[the RPA on a reaction (on r²SCAN's orbitals)] NaLaRuH6 [F-43m]: reaction energy for H2 release in the random phase approximation = 1.26 eV per molecule
[r²SCAN+rVV10] Sn5Te6 [C2/m]: formation energy per atom = -0.25 eV per atom